Q: What does GGA-PBEsol give for the (11-20) surface of K2AgCoH6 in P-3m1 (11.2 Å film)?
A: The surface energy per unit area is 0.34 J/m2.

Q: What does r2SCAN+rVV10 give for the Zr₄N₅ (001) surface in C2/m (6.8 Å film)?
A: The surface energy per unit area is 1.63 J/m2.

Q: What does r2SCAN+SOC give for the ZrTa₅Nb₄ (110) surface in P4/mmm (9.3 Å film) (remark: doubtful: it includes the strain energy of another functional's geometry)?
A: The surface energy per unit area is 2.23 J/m2.

Task: estimate the r²SCAN result for the Fe₅WSi₄ (110) surface in P4/mmm (7.7 Å film) (remark: doubtful: it includes the strain energy of another functional's geometry).
Answer: surface energy per unit area 2.50 J/m2

Q: What does DFT-LDA give for the InGa₂AlSe₆ (001) surface in C2/c (9.8 Å film) (remark: doubtful: it includes the strain energy of another functional's geometry)?
A: The surface energy per unit area is 0.43 J/m2.

Q: What does PET-OMAD-S (machine-learned potential) give for the (11-20) surface of InAu2Sb in R-3m (6.3 Å film) (remark: doubtful: the cell's symmetry or starting geometry may have kept it from a lower structure)?
A: The surface energy per unit area is 0.70 J/m2.

Q: What does HISS give for the Sc₂ZrCoCu₂Al₃ (010) surface in Amm2 (5.7 Å film) (remark: doubtful: it includes the strain energy of another functional's geometry)?
A: The surface energy per unit area is 1.61 J/m2.

Q: What does r²SCAN give for the (110) surface of Co2ZnAl3 in P4/mmm (8.1 Å film)?
A: The surface energy per unit area is 1.61 J/m2.

Task: estimate the MACE-MPA-0 (machine-learned potential) result for the MgLaSn (100) surface in P4/nmm (9.2 Å film).
Answer: surface energy per unit area 0.80 J/m2

Q: What does rev-vdW-DF2 give for the (101) surface of Zr5AgIn4 in P4/mmm (9.2 Å film) (remark: doubtful: it includes the strain energy of another functional's geometry)?
A: The surface energy per unit area is 1.73 J/m2.

Q: What does SevenNet-l3i5 (machine-learned potential) give for the (001) surface of Ti5C4O in Immm (22.8 Å film)?
A: The surface energy per unit area is 3.16 J/m2.

Task: estimate the GGA-PBEsol result for the Sr₂CaGa₂Ge₂ (010) surface in Immm (11.6 Å film).
Answer: surface energy per unit area 0.93 J/m2

Task: estimate the vdW-DF3-opt2 result for the Cd₂SeTe (100) surface in P4/nmm (6.2 Å film) (remark: doubtful: it includes the strain energy of another functional's geometry).
Answer: surface energy per unit area 0.60 J/m2

Task: estimate the r2SCAN+SOC result for the fluorite-type PtSn₂ (110) surface in Fm3̄m (6.8 Å film).
Answer: surface energy per unit area 0.72 J/m2

Q: What does MACE-MPA-0+D3(BJ) (machine-learned potential) give for the (10-10) surface of Cs5CuSb2 in R-3m (9.2 Å film)?
A: The surface energy per unit area is 0.27 J/m2.

Task: estimate the DFT-LDA result for the (001) surface of Zr3Zn2O in P4132 (5.4 Å film) (remark: doubtful: it includes the strain energy of another functional's geometry).
Answer: surface energy per unit area 2.03 J/m2

Task: estimate the r2SCAN+SOC result for the LaYAuZn (110) surface in P4mm (10.2 Å film).
Answer: surface energy per unit area 0.96 J/m2

Task: estimate the r2SCAN+SOC result for the (110) surface of Ti2PdCu2 in P4/nmm (9.0 Å film) (remark: doubtful: it includes the strain energy of another functional's geometry).
Answer: surface energy per unit area 1.83 J/m2

Q: What does DFT-LDA give for the Sc₃Se₂S (100) surface in Immm (7.5 Å film) (remark: doubtful: it includes the strain energy of another functional's geometry)?
A: The surface energy per unit area is 1.11 J/m2.

Task: estimate the PET-OMat-S (machine-learned potential) result for the Fe₅Sb₄ (110) surface in I4/m (6.5 Å film).
Answer: surface energy per unit area 0.37 J/m2

Q: What does r²SCAN give for the (11-20) surface of Ce2In in P63/mmc (5.4 Å film) (remark: doubtful: it includes the strain energy of another functional's geometry)?
A: The surface energy per unit area is 0.87 J/m2.

Task: estimate the MS0 result for the MgBiO₃ (112̄0) surface in R3̄ (11.1 Å film) (remark: doubtful: it includes the strain energy of another functional's geometry).
Answer: surface energy per unit area 0.87 J/m2

Task: estimate the PET-OMat-S (machine-learned potential) result for the (11-20) surface of ZrMo2SiC4 in P3m1 (5.1 Å film).
Answer: surface energy per unit area 1.91 J/m2

Q: What does r2SCAN+D3(BJ) give for the Sc₂NS (112̄0) surface in P6₃/mmc (6.6 Å film)?
A: The surface energy per unit area is 2.02 J/m2.